Calculations on the reaction Ta(CH3NCH2)(N(CH3)2)4* → Ta(N(CH3)2)4* + CH3NCH2* on Si-terminated TaSi2(10-12) with rev-vdW-DF2 (remark: an earlier saddle may be higher) yield a TS Ta···C distance (bond cleavage) of 3.41 Å, a modulus of the imaginary harmonic frequency of the transition structure on a rigid slab of 59 1/cm, a transition-state net Bader charge of the adsorbate of -1.23 e and a zero-point vibrational energy correction to the forward reaction barrier of -0.02 eV.

Calculations on the reaction TaCp(CO)2* → TaCp(CO)* + CO* on Al-terminated Al3Ta(110) with rev-vdW-DF2 yield a TS Ta···C distance (bond cleavage) of 2.52 Å, a modulus of the imaginary harmonic frequency of the transition structure on a rigid slab of 97 1/cm, a transition-state net Bader charge of the adsorbate of -2.25 e and a zero-point vibrational energy correction to the forward reaction barrier of -0.04 eV.

With rev-vdW-DF2, we obtain for the reaction Ta((CH3)3CNH)N* → TaN* + (CH3)3CNH* on N-terminated ε-TaN(10-11) (remark: an earlier saddle may be higher) a TS Ta···C distance (bond cleavage) of 5.16 Å, a modulus of the imaginary harmonic frequency of the transition structure on a rigid slab of 105 1/cm, a transition-state net Bader charge of the adsorbate of -0.35 e and a zero-point vibrational energy correction to the forward reaction barrier of -0.01 eV.